Calculations on Mg substituting for Bi in SrPd2Bi (R-3m) (1 in 8) with HSE06 yield a substitution energy E_sub of 0.26 eV.

With PBEsol, we obtain for Mg₃Hf₃Zr (P6₃/m) an average DOS within approximately ±0.4 eV of the Fermi level of 0.858 states/eV per atom, a VRH shear modulus G of 38.70 GPa, a VRH-averaged elastic modulus E of 99.26 GPa, a stiffness matrix element C11 of 127.7 GPa, a stiffness matrix element C12 of 57.07 GPa and a stiffness matrix element C13 of 40.83 GPa.